crystal & symmetry & system & theory & electron affinity [eV] \\
\hline
Al1 As1 Ca2 Ge1 & P2$_{1}$/m & (010) facet, 12.7 Å thick film & GGA-PBEsol & 3.27 \\
vacancy-ordered double perovskite Rb$_{2}$HfCl$_{6}$ & Fm-3m & (111) facet, 17.5 Å thick film & TM & 2.67 \\
Bi1 La1 O4 & - & (001) film, around 10 Å in thickness, indices relative to the ordered structure's axes, outermost O exchanged for S & HSE06 & 5.34 \\
scheelite LiYF$_{4}$ & - & (001) facet, 10.7 Å thick film & vdW-DF-cx & 1.43 \\
AuRhO2 & P63/mmc & (10-10) surface, 13.3 Å film & HISS+SOC & 3.98 \\
Br1 Ca1 I2 K1 & P2$_{1}$/m & (100) facet, 17.5 Å thick film & GGA-PBEsol & 2.60 \\
Ca1 Se3 Sn2 & C2/m & (010) facet, 19.0 Å thick film & GGA-PBEsol & 4.57 \\
YGaSe2 & R-3m & (11-20) surface, 6.0 Å film & BEEF-vdW & 3.84 \\
Fe2 O7 P2 & - & (010) film, thickness of about 12 Å, with substitution of the outermost Fe by Co & GGA-PBEsol & 5.17 \\
Mg1 Mn2 O8 & P-3m1 & sheet, number of layers: 3 & r2SCAN+D3(BJ) & 6.83 \\
CdZn3Te4 & R3m & (11-20) surface, 4.4 Å film & PBEsol+D3 & 2.96 \\
B1 Rb1 S3 & P2$_{1}$/c & (001) facet, 11.2 Å thick film & HSE06 & 2.19 \\
NaAlP2Se6 & C2 & sheet, 3 layers & r2SCAN+D3(BJ) & 3.86 \\
Ga2Si2O7 & C2/m & (110) surface, 4.8 Å film & r2SCAN+D4 & 4.38 \\
O2 Pd1 Rb2 & Cmc2$_{1}$ & (010) facet, 11.2 Å thick film & HSE06 & 1.41 \\
Br1 N1 Zn2 & Pna2$_{1}$ & (100) facet, 15.5 Å thick film & GGA-PBEsol & 4.21 \\